gaseous ZrEtCl⁻, anion of: chloro(ethyl)zirconium | ωB97M-V//ωB97X-D3(BJ) | spin degeneracy of the electronic ground state: 2
CH$_2$NH$_2$(ads) → CHNH$_2$(ads) + H(ads) on the Ir(111) surface | optB88-vdW//rev-vdW-DF2 (remark: the same calculation in rev-vdW-DF2 missed its lab check) | activation barrier relative to the adsorbed reactant: 0.63 eV